Simulation summary

r²SCAN run on Sn2Pt2VSc(011) slab (space group Pmn2_1, orthorhombic), outermost layer Sc, subsurface Pt, from the bulk band edges finished: ionization potential = 3.66 eV
HSE06 run on Cd4Te3Se (space group P-43m), (100) surface, ending in half a plane of Cd over TeSe, from the bulk band edges finished: electron affinity = 4.17 eV
r2SCAN+rVV10 with HSE06 band edges run on Ba2SeS (space group R-3m, rhombohedral), Ba self-interstitial (Ba_{i}) (remark: further charges may be stable) finished: transition level above valence band (+2/+1) = 2.70 eV, transition level below conduction band (+2/+1) = 0.20 eV
r²SCAN run on petedunnite (ZnCaSi2O6), (010) facet, outermost layer half a layer of O, subsurface Ca finished: outer atoms move out from slab middle (O) = -0.01 Å
r2SCAN+rVV10 with HSE06 band edges run on hafnium iodide (HfI4) (space group C2/c, monoclinic), interstitial Li atom (Li_{i}), growth conditions giving the lowest defect formation energy (remark: further charges may be stable) finished: formation energy with Fermi level in mid gap = -0.11 eV
HSE06 run on As2SeS2(110) slab (space group P2_1/c, monoclinic), outermost layer half a layer of S, subsurface As, half a layer of S, As, S, As, half a layer of S and Se, from the bulk band edges finished: ionization potential = 6.03 eV
HSE06 run on LaTaO4 (space group C2/c), (11-1) surface, ending in O over La, from the bulk band edges finished: ionization potential = 6.19 eV
HSE06 run on Sn2IF3 (space group Cmcm), (172) surface, ending in Sn0.5I0.5 (out of Sn2IF3) over Sn1.5I0.5F3 (out of Sn2IF3) and Sn2IF3, from the bulk band edges finished: ionization potential = 5.98 eV